Crystal, Case, experiment, Theory, Calculated lowest direct band-gap energy E_dir [eV]
layered perovskite Li2La2Ti3O10, +1.5% biaxial strain in the (110) plane, unstrained Li2La2Ti3O10 (I4/mmm): band gap 3.64 eV (powder), AM05, 2.160